First-principles data

crystal  symmetry  functional  result
LiPdPb  P6_3/mmc  r2SCAN  Pb-site field-gradient asymmetry parameter 0.00
Ba2ScTaSe6  Fm-3m  r2SCAN+rVV10  energy offset between the first and second valence bands 0.00 eV